DFT results

amorphous InGaZnO4 of low density (5.53 g/cm³), O atom (bonded to 2 In and 1 Zn; 3.23 Å from the defect) at an O vacancy holding one H (charge +1; as H on metal; the missing O was bonded to 3 In and 1 Ga; nearest metals Ga at 1.9 Å, In at 2.5 Å, In at 2.5 Å, In at 2.6 Å and Ga at 3.3 Å)
functional: LAK on r2SCAN geometries
remark: such values missed their lab check; a learned potential made the glass
¹⁷O quadrupole coupling constant (C_Q): 4.52 MHz

amorphous Ga-Zn oxide (Ga:Zn = 1:1), O atom (bonded to 2 Ga and 1 Zn; to 2 Ga and 2 Zn without the defect; 2.39 Å from the defect) at interstitial H (charge -1; as a hydroxyl; nearest metals Ga at 2.4 Å, Zn at 2.4 Å, Zn at 2.7 Å, Zn at 3.1 Å and Zn at 3.2 Å)
functional: LAK on r2SCAN geometries
remark: such values missed their lab check; a learned potential made the glass; metals trap two of the electrons, and in HSE06 such forms are almost never as stable as charge +1; includes a lasting rearrangement of the glass
¹⁷O quadrupole coupling constant (C_Q): -3.76 MHz

In2O3 in the amorphous state, O atom (bonded to 4 In; 3.65 Å from the defect) (the higher in coupling of 2 such) at an O vacancy (charge +2; the missing O was bonded to 3 In; nearest metals In at 2.2 Å, In at 2.6 Å, In at 2.7 Å, In at 3.4 Å and In at 3.7 Å)
functional: LAK on r2SCAN geometries
remark: such values missed their lab check; a learned potential made the glass; includes a lasting rearrangement of the glass
¹⁷O quadrupole coupling constant (C_Q): -2.32 MHz

amorphous In-Zn-O with In:Zn = 1:1, O atom (bonded to 4 In; 3.49 Å from the defect) at interstitial H (charge -1; as H on metal; nearest metals In at 1.8 Å, Zn at 2.3 Å, Zn at 2.6 Å, Zn at 2.7 Å and In at 3.2 Å)
functional: LAK on r2SCAN geometries
remark: such values missed their lab check; a learned potential made the glass; usually not the lowest form at this charge; the sign means little, as η is near 1
¹⁷O quadrupole coupling constant (C_Q): 1.00 MHz

amorphous InGaZnO_x (In/Ga/Zn molar ratio 2/1/1), O atom (bonded to 1 In and 2 Zn; 3.70 Å from the defect) at an O vacancy holding one H (charge +1; as H on metal; the missing O was bonded to 3 In and 1 Zn; nearest metals In at 1.9 Å, In at 2.5 Å, Zn at 2.6 Å, In at 2.7 Å and In at 3.3 Å)
functional: DFT (r2SCAN)
remark: such values missed their lab check; a learned potential made the glass; includes a lasting rearrangement of the glass
¹⁷O quadrupole coupling constant (C_Q): 4.03 MHz
quadrupolar asymmetry parameter ηQ: 0.53

amorphous InGaZnO_x (In/Ga/Zn molar ratio 5/1/3), O atom (bonded to 1 In, 1 Ga and 1 Zn; 2.48 Å from the defect) at interstitial H (charge -1; as H on metal; nearest metals In at 1.9 Å, In at 2.1 Å, Ga at 2.2 Å, Zn at 3.0 Å and Zn at 3.1 Å)
functional: HSE06 on r2SCAN geometries
remark: such values missed their lab check; a learned potential made the glass; usually not the lowest form at this charge
¹⁷O quadrupole coupling constant (C_Q): 4.54 MHz

amorphous In-Ga-O with In:Ga = 1:1, O atom (bonded to 4 In; 2.85 Å from the defect) at interstitial H (charge +1; as a hydroxyl; nearest metals In at 2.6 Å, In at 2.7 Å, In at 2.7 Å, In at 3.0 Å and Ga at 3.0 Å)
functional: HSE06 on r2SCAN geometries
remark: such values missed their lab check; a learned potential made the glass; includes a lasting rearrangement of the glass; the sign means little, as η is near 1
¹⁷O quadrupole coupling constant (C_Q): -2.33 MHz

amorphous In-Zn-O with In:Zn = 2:1, O atom (bonded to 3 In and 1 Zn; 2.18 Å from the defect) at interstitial H (charge -1; as a hydroxyl; nearest metals Zn at 2.6 Å, In at 2.7 Å, In at 2.8 Å, Zn at 2.9 Å and In at 3.1 Å)
functional: DFT (r2SCAN)
remark: such values missed their lab check; a learned potential made the glass; it may ionize in a larger cell; metals trap two of the electrons, and in HSE06 such forms are almost never as stable as charge +1
¹⁷O quadrupole coupling constant (C_Q): 3.91 MHz
quadrupolar asymmetry parameter ηQ: 0.61

amorphous InGaZnO_x (In/Ga/Zn molar ratio 3/1/1), O atom (bonded to 3 In at 2.11 to 2.17 Å), defect-free quenched configuration #1
functional: LAK on r2SCAN geometries
remark: such values missed their lab check; a learned potential made the glass
¹⁷O quadrupole coupling constant (C_Q): 3.67 MHz

amorphous In-Zn-O with In:Zn = 1:3, O atom (bonded to 4 Zn; 3.10 Å from the defect) at interstitial H (charge -1; as H on metal; nearest metals Zn at 1.7 Å, Zn at 1.8 Å, Zn at 2.5 Å, Zn at 2.6 Å and Zn at 3.0 Å)
functional: HSE06 on r2SCAN geometries
remark: such values missed their lab check; a learned potential made the glass; usually not the lowest form at this charge; includes a lasting rearrangement of the glass
¹⁷O quadrupole coupling constant (C_Q): 3.45 MHz

amorphous In-Ga-Zn oxide (In:Ga:Zn = 2:2:1), O atom (bonded to 2 In, 1 Ga and 1 Zn; 3.43 Å from the defect) at interstitial H (charge -1; as H on metal; nearest metals Ga at 1.7 Å, Zn at 1.7 Å, In at 3.0 Å, Ga at 3.0 Å and In at 3.2 Å)
functional: HSE06 on r2SCAN geometries
remark: such values missed their lab check; a learned potential made the glass; usually not the lowest form at this charge; includes a lasting rearrangement of the glass
¹⁷O quadrupole coupling constant (C_Q): 1.82 MHz

amorphous InGaZnO_x (In/Ga/Zn molar ratio 1/3/2), O atom (bonded to 2 Ga and 1 Zn; 3.25 Å from the defect) at an O vacancy (charge 0; the missing O was bonded to 3 Ga; nearest metals Ga at 1.4 Å, Ga at 1.7 Å, Ga at 2.1 Å, Ga at 3.5 Å and Ga at 3.5 Å)
functional: HSE06 on r2SCAN geometries
remark: such values missed their lab check; a learned potential made the glass
¹⁷O quadrupole coupling constant (C_Q): 6.19 MHz

amorphous InGaZnO_x (In/Ga/Zn molar ratio 1/1/2), O atom (bonded to 2 In, 1 Ga and 1 Zn; 2.93 Å from the defect) at an O vacancy holding one H (charge -1; as H on metal; the missing O was bonded to 1 In, 1 Ga and 2 Zn; nearest metals Zn at 2.1 Å, In at 2.3 Å, Zn at 2.3 Å, Ga at 2.5 Å and Ga at 3.4 Å)
functional: HSE06 on r2SCAN geometries
remark: such values missed their lab check; a learned potential made the glass; metals trap two of the electrons, and in HSE06 such forms are almost never as stable as charge +1; includes a lasting rearrangement of the glass
¹⁷O quadrupole coupling constant (C_Q): -4.03 MHz